DFT results

We ran LAK on r2SCAN geometries on an O atom (bonded to 2 In, 1 Ga and 1 Zn; 3.09 Å from the defect) at an O vacancy holding one H (charge +1; as H on metal; the missing O was bonded to 1 In, 1 Ga and 1 Zn; nearest metals Ga at 2.0 Å, Zn at 2.0 Å, In at 2.5 Å, Zn at 3.2 Å and In at 3.4 Å) in amorphous-phase InGaZnO4 (remark: such values missed their lab check; a learned potential made the glass) and found that its quadrupole coupling C_Q of ¹⁷O is -2.45 MHz.